Computed values

Crystal & Space group & System & Method & Result \\
\hline
Ga₃AgAsPSe₂ & No. 3 & P2 ordered phase & PET-OMAD-S (machine-learned potential) & polycrystalline shear wave velocity 2.304 km/s; Debye characteristic temperature from elastic data 270.4 K \\
Zn₂In₂O₅ & No. 164 & at the lattice parameters of Sc₂Zn₂O₅ & r2SCAN+rVV10 & electron effective mass 0.23 m_e \\